ruthenium aluminide [Pm-3m], in uniaxial strain normal to (111), lateral lattice held; r²SCAN (remark: not checked against measurements; run without spin, though a magnetic state lies lower at the highest stress; approximate; only a few wavevectors were tested); true stress at the first instability (by a soft phonon) 31.9 GPa; engineering tensile strain at the first instability 16.9 %
gaseous Si5H12⁺, doublet, cation of: neopentasilane; ωB97X-D3(BJ); zero-point energy 2.775 eV